DFT results

With PET-MAD-S 1.6 (machine-learned potential), we obtain for monoclinic HfZrGe4Si2O16 in No. 12 (biaxially strained by -2.25% in the (001) plane, cell otherwise fixed) an energy relative to the unstrained cell of 18.78 meV/atom and a mean in-plane stress, positive in tension of -14.24 GPa.
With r2SCAN meta-GGA, we obtain for orthorhombic GaAl2Sb2As in No. 44 ((001)-plane biaxial strain: +0.5%) an energy relative to the unstrained cell of 0.396 meV/atom and a mean in-plane stress, positive in tension of 0.480 GPa.
Calculations on In5AlN6 in R3 (-1.2% biaxial strain in the (0001) plane) with DFT (PBE) yield an energy relative to the unstrained cell of 3.773 meV/atom and a mean in-plane stress, positive in tension of -3.266 GPa.
With PET-MAD-S 1.6 (machine-learned potential), we obtain for tetragonal Ga6P5As in No. 115 ([100] axis strained uniaxially by +1%) an energy relative to the unstrained cell of 0.731 meV/atom and a uniaxial stress, positive in tension of 1.172 GPa.
With DFT (PBE), we obtain for monoclinic InScO3 in No. 12 (biaxially strained by +3% in the (010) plane, cell otherwise fixed) (remark: doubtful) an energy relative to the unstrained cell of 21.80 meV/atom.
Calculations on Nb2MoVO8 in Pm (+2% uniaxial strain along [100]) with MACE-MPA-0 (machine-learned potential) (remark: doubtful: it relaxed to a cell whose proportions differ from the given one's by over 8%) yield an energy relative to the unstrained cell of 1.341 meV/atom and a uniaxial stress, positive in tension of 1.772 GPa.
Calculations on hexagonal MgZn in No. 194 ([0001] axis strained uniaxially by +2.4%) with DFT (PBE) (remark: doubtful) yield an energy relative to the unstrained cell of 1.067 meV/atom.
With DFT-LDA, we obtain for rhombohedral NaYAsBr in No. 160 (biaxially strained by +2% in the (0001) plane, cell otherwise fixed) an energy relative to the unstrained cell of 6.113 meV/atom and a mean in-plane stress, positive in tension of 1.860 GPa.
With MACE-MPA-0 (machine-learned potential), we obtain for inverse spinel magnesium gallate in No. 74 ([010] axis strained uniaxially by -0.8%) an energy relative to the unstrained cell of 0.504 meV/atom and a uniaxial stress, positive in tension of -1.930 GPa.
With PET-OMat-S (machine-learned potential), we obtain for orthorhombic Fe4Co in No. 69 ([100] axis strained uniaxially by +3%) an energy relative to the unstrained cell of 4.360 meV/atom and a uniaxial stress, positive in tension of 3.946 GPa.
Calculations on pyrophanite (MnTiO3) in R-3 (-4.5% biaxial strain in the (0001) plane) with PET-OMat-S (machine-learned potential) yield an energy relative to the unstrained cell of 51.81 meV/atom and a mean in-plane stress, positive in tension of -16.83 GPa.
Calculations on trigonal In2AsP in No. 156 ((0001)-plane biaxial strain: -1%) with DFT (PBEsol) yield an energy relative to the unstrained cell of 2.201 meV/atom and a mean in-plane stress, positive in tension of -1.330 GPa.
With PBE+D3, we obtain for monoclinic InGa5As3Sb3 in No. 8 (under +4.5% shear between [100] and [010]) an energy relative to the unstrained cell of 4.558 meV/atom and a shear stress of 1.179 GPa.
Calculations on orthorhombic yttrium chromite (biaxially strained by +3% in the (001) plane, cell otherwise fixed) with PET-OMat-S (machine-learned potential) (remark: not the ground state) yield an energy relative to the unstrained cell of 24.70 meV/atom and a mean in-plane stress, positive in tension of 10.84 GPa.
Calculations on a two-dimensional crystal of W2MoS6 (+1% in-plane biaxial strain) with DFT (PBEsol) yield an energy relative to the unstrained cell of 2.879 meV/atom and a mean in-plane stress, positive in tension of 1.746 N/m.
Calculations on monoclinic SnGe3SSe3 in No. 6 (uniaxial [010] strain of +3.6%, laterally clamped) with rev-vdW-DF2 yield an energy relative to the unstrained cell of 6.889 meV/atom and a uniaxial stress, positive in tension of 2.556 GPa.
With PET-OMAD-S (machine-learned potential), we obtain for zincblende aluminum phosphide ([110] axis strained uniaxially by +1.6%) an energy relative to the unstrained cell of 1.737 meV/atom and a uniaxial stress, positive in tension of 1.746 GPa.
Calculations on orthorhombic In3GaP3As in No. 25 ((001)-plane biaxial strain: +2.4%) with PET-OMat-S+D3(BJ) (machine-learned potential) yield an energy relative to the unstrained cell of 7.452 meV/atom and a mean in-plane stress, positive in tension of 1.976 GPa.
With rev-vdW-DF2, we obtain for trigonal WMoTe4 in No. 164 (biaxially strained by +1.5% in the (0001) plane, cell otherwise fixed) (remark: doubtful) an energy relative to the unstrained cell of 5.280 meV/atom.
Calculations on monoclinic Sc4N3F3 in No. 5 ([100] axis strained uniaxially by -2%) with PET-MAD-S 1.6 (machine-learned potential) yield an energy relative to the unstrained cell of 1.805 meV/atom and a uniaxial stress, positive in tension of -2.155 GPa.
Calculations on monoclinic SnSiO4 in No. 5 ((010)-plane biaxial strain: -2.4%) with DFT (PBE) yield an energy relative to the unstrained cell of 4.553 meV/atom and a mean in-plane stress, positive in tension of -1.378 GPa.
With MEAM (force field), we obtain for orthorhombic Mn2CoNi in No. 47 ((100)-plane biaxial strain: +0.75%) an energy relative to the unstrained cell of 1.123 meV/atom and a mean in-plane stress, positive in tension of 2.053 GPa.
With PET-OMAD-S (machine-learned potential), we obtain for monoclinic Ge2SiN4 in No. 9 (under +2.4% shear between [100] and [010]) an energy relative to the unstrained cell of 3.188 meV/atom and a shear stress of 3.909 GPa.
Calculations on orthorhombic Fe5Ni3 in No. 65 ((100)-plane biaxial strain: -2.4%) with SevenNet-l3i5 (machine-learned potential) yield an energy relative to the unstrained cell of 12.20 meV/atom and a mean in-plane stress, positive in tension of -6.855 GPa.